{"compound": "NiAs-type aluminum arsenide", "system": "point defect Cu_Al, Cu doping level: 5.56%", "method": "DFT (r2SCAN)", "a [angstrom]": 3.757, "c-axis length [angstrom]": 5.888, "average distance from the impurity site to the 6 nearest atoms [angstrom]": 2.617, "per-atom volume change ΔV/V0 [%]": -0.448}
{"compound": "Al2O5Sn", "space_group": "Cmcm, no. 63", "system": "point defect Sb_Sn, 1/6 substitution", "method": "DFT (r2SCAN)", "a [angstrom]": 3.644, "b [angstrom]": 9.571, "c-axis length [angstrom]": 10.11, "average distance from the impurity site to the 6 nearest atoms [angstrom]": 2.119, "per-atom volume change ΔV/V0 [%]": 0.697}
{"compound": "NbWS3Te", "space_group": "Pmm2", "system": "Sb substituting for W (10-fold site), 1 in 4", "method": "r2SCAN+rVV10", "a [angstrom]": 3.321, "b [angstrom]": 13.41, "c-axis length [angstrom]": 5.794, "average distance from the impurity site to the 2 nearest atoms [angstrom]": 2.513, "per-atom volume change ΔV/V0 [%]": 3.107}
{"compound": "MoSe3TeW", "space_group": "P-3m1, no. 164", "system": "point defect In_W, In doping level: 16.7%", "method": "r2SCAN+D3(BJ)", "a [angstrom]": 3.393, "c-axis length [angstrom]": 26.69, "average distance from the impurity site to the 6 nearest atoms [angstrom]": 2.823, "per-atom volume change ΔV/V0 [%]": 2.286}